Computed values

PET-MAD-S 1.6 (machine-learned potential) gives intermetallic TiNiAl2 (space group #26) ((100) plane strained biaxially by +1%) an energy relative to the unstrained cell of 1.848 meV/atom and a mean in-plane stress, positive in tension of 2.030 GPa. GFN1-xTB (tight binding) predicts that ordered In0.5Al0.5P (space group #115) (+2.4% uniaxial deformation along [001]) has an energy relative to the unstrained cell of 2.215 meV/atom and a uniaxial stress, positive in tension of 1.278 GPa. PET-OMAD-S (machine-learned potential) predicts that TlAg3Se2 (thallium silver selenide) (space group #12) ((001) plane strained biaxially by -0.8%) has an energy relative to the unstrained cell of 0.539 meV/atom and a mean in-plane stress, positive in tension of -0.458 GPa. HSE06 gives ordered In0.5Ga0.5S0.25Se0.75 (space group #156) (-1% uniaxial deformation along [11-20]) (remark: doubtful: it includes the strain energy of another functional's geometry) an energy relative to the unstrained cell of 1.618 meV/atom. PBE+D3(BJ) gives ordered AlP0.5As0.5 (space group #160) (under biaxial strain of -3.6% in the (11-20) plane, other dimensions fixed) an energy relative to the unstrained cell of 36.37 meV/atom and a mean in-plane stress, positive in tension of -7.996 GPa. PET-OMAD-S (machine-learned potential) gives Na2TeO3 (space group #28) (+1.5% uniaxial deformation along [100]) an energy relative to the unstrained cell of 0.913 meV/atom and a uniaxial stress, positive in tension of 1.230 GPa. PET-MAD-S 1.6 (machine-learned potential) gives ordered Ge0.25Si0.75O2 (space group #12) (+1% uniaxial deformation along [001]) an energy relative to the unstrained cell of 0.827 meV/atom and a uniaxial stress, positive in tension of 3.069 GPa. PET-OMAD-S (machine-learned potential) predicts that GaAlNP (space group #156) (under biaxial strain of -3% in the (10-10) plane, other dimensions fixed) has an energy relative to the unstrained cell of 25.00 meV/atom and a mean in-plane stress, positive in tension of -9.286 GPa. vdW-DF predicts that fluorite-type PbF2 ((001) plane strained biaxially by +2.4%) has an energy relative to the unstrained cell of 6.650 meV/atom and a mean in-plane stress, positive in tension of 2.345 GPa. PBEsol predicts that ordered W0.5Mo0.5O3 (space group #63) ((001) plane strained biaxially by -1.5%) has an energy relative to the unstrained cell of 7.496 meV/atom. r²SCAN gives Cd4SeSTe2 (space group Pm) (+1.2% biaxial strain in the (001) plane) an energy relative to the unstrained cell of 1.569 meV/atom and a mean in-plane stress, positive in tension of 0.793 GPa. PBEsol predicts that Zr3HfO8 (space group P-4m2) (-1% biaxial strain in the (001) plane) has an energy relative to the unstrained cell of 4.354 meV/atom and a mean in-plane stress, positive in tension of -5.999 GPa.